{"compound": "trigonal YAlN2", "space_group": "P3m1", "method": "LDA", "remark": "without LO-TO splitting", "maximum zone-center phonon frequency (no LO-TO splitting) [1/cm]": 721}